Computed values

We ran DFT-r2SCAN on Na₂MnVSe₄ [#10] and found that its density of states at the Fermi energy is 0.34 per eV per atom. When KCdVBr6 [C2/c] is calculated with r²SCAN+U+rVV10 shifted to the HSE06 gap, the static index of refraction (electronic only) is 1.87, the ε_inf is 3.50, the refractive index at 589 nm is 1.94, the long-wavelength birefringence is 0.038, the birefringence (λ = 589 nm) is 0.054 and the direct absorption edge (α = 1 μm⁻¹) is 2.75 eV. When Ba₃Au₂Ge₂ [#71] is calculated with DFT-r2SCAN, the optical absorption per unit volume of a small spherical particle in water between 400 and 700 nm is 18 μm²/μm³ and the optical absorption per unit volume of a small spherical particle in water between 700 and 1350 nm is 9.0 μm²/μm³. When NaFe₄Mo₅O₂₀ [#2] is calculated with r²SCAN+U, the effective mass of electrons is 11.00 m₀. When ordered Cs₀.₅Rb₀.₅BH₄ [#164] is calculated with DFT-r2SCAN, the ΔH_f is -0.45 eV per atom. When SnBi [#119] is calculated with r²SCAN+rVV10, the real relative permittivity (n² − k²) at 633 nm is -32 and the imaginary part of the dielectric constant at a wavelength of 633 nm is 15. When triclinic H₃BO₃ is calculated with r²SCAN+rVV10, the hole mass along an axis tilted 17° from [111] is 7.3 m₀, the hole mass along an axis tilted 10° from [1−10] is 11 m₀ and the hole mass along an axis tilted 13° from [10−1] is 13 m₀. We ran DFT-r2SCAN on Fr₂TlYbF₆ [#225] and found that its valence-band effective DOS at room temperature is 1.6e+20 per cm³, its splitting between the top valence band and the next same-spin band is 0.09 eV and its absolute VBM↑–VBM↓ separation is 0.33 eV. When BaCu₅GaP₂ [#123] is calculated with DFT-r2SCAN, the intraband plasma frequency is 4.50 eV, the Fermi velocity v_F (rms) is 7.07 ×10⁵ m/s, the figure of merit ρ_0λ is 18.1 ×10⁻¹⁶ Ω m², the plasma frequency along the direction where it is lowest is 3.48 eV, the plasma frequency along the direction where it is highest is 4.93 eV and the ρλ product along the best axis is 15.4 ×10⁻¹⁶ Ω m². When Na3CoO4 [Fmm2] is calculated with r²SCAN+U, the ΔH_f is -1.31 eV per atom. When YScC [#12] is calculated with r²SCAN+rVV10, the elastic constant C46 is -2.1 GPa. When C₁₀H₁₄Cl₂N₁₀O [#13] is calculated with r²SCAN+rVV10 shifted to the HSE06 gap, the refractive index n at 18° from [100] (λ = 589 nm) is 1.71, the index of refraction for b-polarized light (589 nm) is 1.77 and the index of refraction at 589 nm for light polarized 40° from the c-axis is 2.03.